DFT results

| Compound | Symmetry | System | Method | Remark | Result |
|---|---|---|---|---|---|
| KLiZnO$_{2}$ | P3m1, trigonal | - | PET-OMAD-S (machine-learned potential) | - | lowest q = 0 optical phonon frequency ν$_{opt}$ (minus sign if imaginary) 114.7 cm⁻¹; average κ$_{L}$ at 300 K 6.522 W/m-K; phonon thermal conductivity perpendicular to the c-axis at 300 K 7.649 W/m-K; lattice thermal conductivity in the c direction at 300 K 4.270 W/m-K; isotopically pure lattice thermal conductivity κ$_{pure}$ at 300 K, averaged over x, y and z 6.636 W/m-K |
| Au$_{4}$Al$_{3}$ | I4/mmm, tetragonal | - | EAM (force field) | doubtful: it relaxed to a cell whose proportions differ from the given one's by over 8% | lowest q = 0 optical phonon frequency ν$_{opt}$ (minus sign if imaginary) 40.53 cm⁻¹ |
| GaAl4N2P3 | I-4m2 | - | DFT-HSE06 | - | lowest q = 0 optical phonon frequency ν$_{opt}$ (minus sign if imaginary) 95.97 cm⁻¹ |
| Cs$_{2}$CdS$_{2}$ | Ibam, orthorhombic | +1.6% equibiaxial strain in (010) | DFT-r2SCAN | - | lowest q = 0 optical phonon frequency ν$_{opt}$ (minus sign if imaginary) 37.40 cm⁻¹; direction-averaged optical dielectric constant 3.732; static refractive index n(0) averaged over directions 1.932 |
| Ag$_{5}$Sn | R32, rhombohedral | +1.2% equibiaxial strain in (10$\bar{1}$0) | PET-OMAD-S (machine-learned potential) | - | lowest q = 0 optical phonon frequency ν$_{opt}$ (minus sign if imaginary) 66.18 cm⁻¹ |
| Ta$_{2}$CrIr | P4/mmm, tetragonal | -3.6% equibiaxial strain in (001) | DFT-HSE06 | - | lowest q = 0 optical phonon frequency ν$_{opt}$ (minus sign if imaginary) 112.0 cm⁻¹ |
| Fe2PtPd | Cmmm | - | PET-OMat-S (machine-learned potential) | - | lowest q = 0 optical phonon frequency ν$_{opt}$ (minus sign if imaginary) 64.91 cm⁻¹ |
| Sn3S2Se4 | P3m1 | +1% uniaxial strain along [0001], other dimensions held | rVV10 | - | lowest q = 0 optical phonon frequency ν$_{opt}$ (minus sign if imaginary) 20.09 cm⁻¹ |
| Hg$_{3}$SnS$_{2}$Te$_{2}$ | P3m1, trigonal | at 6 gigapascals | DFT-r2SCAN | - | lowest q = 0 optical phonon frequency ν$_{opt}$ (minus sign if imaginary) -34.03 cm⁻¹ |
| FrK2I2Br | Cm | - | DFT-PBEsol | - | lowest q = 0 optical phonon frequency ν$_{opt}$ (minus sign if imaginary) 22.69 cm⁻¹; direction-averaged optical dielectric constant 2.913; static refractive index n(0) averaged over directions 1.707 |
| Sr$_{2}$CaO$_{3}$ | P$\bar{3}$m1, trigonal | -1% equibiaxial strain in (0001) | PET-OMat-S (machine-learned potential) | - | lowest q = 0 optical phonon frequency ν$_{opt}$ (minus sign if imaginary) 95.36 cm⁻¹; average κ$_{L}$ at 300 K 6.747 W/m-K; phonon thermal conductivity perpendicular to the c-axis at 300 K 6.556 W/m-K; lattice thermal conductivity in the c direction at 300 K 7.128 W/m-K; isotopically pure lattice thermal conductivity κ$_{pure}$ at 300 K, averaged over x, y and z 6.771 W/m-K |
| HgPt$_{3}$Al$_{8}$ | Pm$\bar{3}$m, cubic | - | DFT-PBEsol | - | lowest q = 0 optical phonon frequency ν$_{opt}$ (minus sign if imaginary) 89.70 cm⁻¹ |